{"compound": "CsGeBiI6", "space_group": "P-31m, #162", "method": "DFT (LDA)", "remark": "doubtful: it includes the strain energy of another functional's geometry", "ΔE relative to the P312 configuration [meV atom⁻¹]": 45.48}
{"compound": "CdGeTeO6", "space_group": "P-31c, #163", "method": "rSCAN", "remark": "doubtful: it includes the strain energy of another functional's geometry", "ΔE relative to the P312 configuration [meV atom⁻¹]": -0.283}
{"compound": "RbCaSbBr6", "space_group": "P-31m, #162", "method": "DFT (LDA)", "remark": "doubtful: it includes the strain energy of another functional's geometry", "ΔE relative to the P312 configuration [meV atom⁻¹]": 57.91}
{"compound": "BaIrRhO6", "space_group": "P-31m", "method": "DFT (LDA)", "remark": "doubtful: it includes the strain energy of another functional's geometry", "ΔE relative to the P312 configuration [meV atom⁻¹]": 19.91}
{"compound": "ZrTiWTe6", "space_group": "P-31c", "method": "hybrid DFT (HSE06)", "remark": "doubtful: it includes the strain energy of another functional's geometry", "ΔE relative to the P312 configuration [meV atom⁻¹]": -1.150}
{"compound": "BaIrAlO6", "space_group": "P-31c, #163", "method": "DFT (r2SCAN)", "ΔE relative to the P312 configuration [meV atom⁻¹]": -0.698}
{"compound": "Na2TeF6", "space_group": "P-31m, #162", "system": "P-31m site ordering, fraction of unlike pairs = 33%", "method": "SOGGA", "remark": "doubtful: it includes the strain energy of another functional's geometry", "ΔE relative to the P312 configuration [meV atom⁻¹]": 361.2}
{"compound": "SrIrRhO6", "space_group": "P-31m, #162", "method": "DFT (PBEsol)", "remark": "doubtful: two programs disagree under PBEsol", "ΔE relative to the P312 configuration [meV atom⁻¹]": 21.49}
{"compound": "BaVAsO6", "space_group": "P-31m", "method": "hybrid DFT (HSE06)", "ΔE relative to the P312 configuration [meV atom⁻¹]": -20.47}
{"compound": "RbPtO6I", "space_group": "P-31m, #162", "method": "DFT (r2SCAN)", "remark": "doubtful", "ΔE relative to the P312 configuration [meV atom⁻¹]": 303.1}
{"compound": "RbLiPtF6", "space_group": "P-31m, #162", "method": "rSCAN", "remark": "doubtful: it includes the strain energy of another functional's geometry", "ΔE relative to the P312 configuration [meV atom⁻¹]": 576.9}
{"compound": "YZrSbO6", "space_group": "P-31c, #163", "method": "HSE12", "remark": "doubtful: it includes the strain energy of another functional's geometry", "ΔE relative to the P312 configuration [meV atom⁻¹]": -3.080}
{"compound": "BaPtBiO6", "space_group": "P-31c", "method": "DFT (r2SCAN)", "ΔE relative to the P312 configuration [meV atom⁻¹]": -0.828}
{"compound": "RaIrPtO6", "space_group": "P-31c, #163", "method": "GAM", "remark": "doubtful", "ΔE relative to the P312 configuration [meV atom⁻¹]": 0.028}
{"compound": "LaPtSbO6", "space_group": "P-31m", "method": "r²SCAN+rVV10", "remark": "doubtful: it includes the strain energy of another functional's geometry", "ΔE relative to the P312 configuration [meV atom⁻¹]": 54.11}
{"compound": "CsLiHgF6", "space_group": "P-31m, #162", "method": "DFT (PBEsol)", "remark": "doubtful: two programs disagree under PBEsol", "ΔE relative to the P312 configuration [meV atom⁻¹]": 116.2}